Q: What does rev-vdW-DF2 give for Ru(CH2CHCHCH)(PhEt) adsorbed on Ru(0001) (PhEt: ethylbenzene) (remark: this method missed its lab check)?
A: The formation energy referenced to solid Ru and gas-phase CH4 and H2 is 9.45 eV.

Task: estimate the r²SCAN ΔSCF result for an In atom (with a share of the trapped electrons; neighbours O at 2.14, 2.20 and 2.38 Å; nearest metal Zn at 2.75 Å; 3.74 Å from the defect) at an O vacancy holding one H (charge -1; as H on metal; the missing O was bonded to 2 In and 1 Ga; nearest metals Ga at 1.7 Å, In at 1.9 Å, Ga at 3.3 Å, Zn at 3.6 Å and In at 3.7 Å) in InGaZnO4 in a low-density amorphous state at 4.75 g/cm³ (remark: not checked against measurements; a learned potential made the glass; it may ionize in a larger cell; metals trap two of the electrons, and in HSE06 such forms are almost never as stable as charge +1; without the cell's charged background, about 0.2 eV higher per unit of positive charge).
Answer: In 3d XPS binding energy shift vs. the mean over In atoms in the defect-free film -1.29 eV